Computed values

## ZrCl4 adsorbate on Si–CH3-functionalized α-cristobalite SiO2(101) (Si–CH3: 4.9 nm⁻²), coverage 0.61 × 10¹⁴ cm⁻², molecular state
HSE06-D3//r2SCAN+rVV10 results
remark: not checked against measurements
adsorption energy E_ads (negative = exothermic): -0.45 eV

## Cl-transfer step from adsorbed SiCl2(CH3)2 to the W(110) surface, SiCl2(CH3)2* → SiCl(CH3)2* + Cl*
rev-vdW-DF2 results
remark: this method missed its lab check
forward activation barrier from the adsorbed reactant: 0.41 eV
transition-state energy referenced to the vapor-phase reactant: -0.29 eV

## the aqueous equilibrium [Ti(OH)4(H2O)2] + C3H7NO3 ⇌ [Ti(C3H6NO3)(OH)3(H2O)] + 2 H2O, ligand, in any protonation state: L-serinate
ωB97M-V/SMD//B3LYP-D4 with no outer waters results
remark: not checked against measurements, and ωB97M-V/SMD's mean absolute error on binding constants is 8.1 log units
log K at 25 °C: 8.5
standard Gibbs free energy of reaction at 25 °C: -48.7 kJ/mol

## W at the Σ11 (113)[1-10] symmetric tilt grain boundary in fcc Ir, sitting substitutionally on Ir positions, solute excess counted as 2.72 solute atoms per nm²
r2SCAN + Landauer transport results
remark: this method missed its lab check on pure metals' clean boundaries; may not be converged
excess specific resistance relative to the clean boundary: 0.131 fΩ m²
specific resistance: 0.415 fΩ m²
mean reflection coefficient for electrons: 45.8 %
specific Landauer conductance (per unit area): 1.104 ×10¹⁵ S/m²

## Ta in place of Zr at the 180° domain wall on (010) in polar orthorhombic (Pca21) ZrO2, with the tetragonal pattern reversed and the polar layers in register, which is locally Pbca, charge +1, defect at (0, 0, 0) of the non-polar parent's cell, one defect per 54 Å² of wall
LDA on r2SCAN+rVV10 geometries results
remark: not checked against measurements; uncorrected for its images' field, which can attract the wall
defect binding energy at the domain wall, where positive values favor binding: -0.005 eV
abs(E_domain 1 − E_domain 2) of the defect: 0.001 eV

## coincidence interface of Ir(111) with Ta-terminated WC-type TaN(0001), 16:13 coincidence cell, rotation angle 13.9°, TaN strained by 2.7% and 2.7%
DFT-r2SCAN results
remark: this method missed its lab check; an idealized interface; its electronic or magnetic state is unsure
adhesion work: 6.10 J/m2

## Rh2P in Fm-3m
optB88-vdW//rev-vdW-DF2 results
remark: not checked against measurements
ΔG_f(200 °C) in the harmonic approximation, relative to solid Rh and black P: -0.674 eV atom⁻¹
ΔG_f(300 °C) in the harmonic approximation, relative to solid Rh and black P: -0.671 eV atom⁻¹
ΔG_f(400 °C) in the harmonic approximation, relative to solid Rh and black P: -0.669 eV atom⁻¹

## interstitial H in amorphous Ga-Zn oxide (Ga:Zn = 1:5), mean over sites
DFT-r2SCAN results
remark: a learned potential made the glass; not checked against measurements; some of its traps are shallow in r2SCAN, and may ionise in a larger cell
energy of a hydroxyl with two nearby trapped electrons relative to the hydride in charge state -1: -0.05 eV

## gas-phase reaction Si(CH3)3(NHSi(CH3)3) + Si(OH)(OSiH3)3 → Si(OH)(CH3)3 + Si(CH3)3(NHSi(OSiH3)3), second reactant: a molecular model of a lone silanol; surface modeled: silica
PW6B95-D3(BJ)//ωB97X-D3(BJ) results
remark: not checked against measurements
enthalpy change of the reaction at 298 K: -10.9 kJ/mol

## wurtzite CoO(0001) with 5.7 bridging OH per nm² (a model of cobalt's native oxide), reaction [C2H3O2]* + HfCl4 → Cl* + [C2H3O2]HfCl3* at a full inhibitor layer of acetic acid (bound by AcOH + OH* → C2H3O2* + H2O; 5.7 per nm²), 1.40 nm² cell, gas at 10 Pa
transition-state theory on HSE06-D3(BJ)//r2SCAN+rVV10 results
remark: not checked against measurements; a higher saddle may lie on the way; an unconfirmed saddle; in the adsorbed product the ligand only bridges to the surface; the product can fall back, so it assumes a further step that takes 1 s; with estimated vibrations
log10 of the net rate per site in s⁻¹ at 150 °C, ignoring competing reactions: 3.0
log10 of the net rate per site in s⁻¹ at 250 °C, ignoring competing reactions: 1.3
log10 of the net rate per site in s⁻¹ at 350 °C, ignoring competing reactions: -0.9

## single gas-phase pair of neutral Ni and La atoms, lowest state found, E(AB) − E(A) − E(B)
scalar-relativistic r2SCAN results
remark: not checked against measurements; r2SCAN's free La atom has a configuration that isn't the lowest in CCSD(T)
pair interaction energy at an interatomic distance of 1 Å: 139.2 eV
pair interaction energy at an interatomic distance of 1.1 Å: 82.44 eV
pair interaction energy at an interatomic distance of 1.2 Å: 48.92 eV
pair interaction energy at an interatomic distance of 1.3 Å: 28.47 eV
pair interaction energy at an interatomic distance of 1.4 Å: 15.72 eV
pair interaction energy at an interatomic distance of 1.5 Å: 7.754 eV

## zinc-blende SiC, point defect B_C, charge state -1
DFT-PBEsol results
distance between B and its 4 nearest Si neighbours: 1.91 Å
radial force constant k_r between B and each of its 4 nearest Si neighbours: 13.4 eV/Å²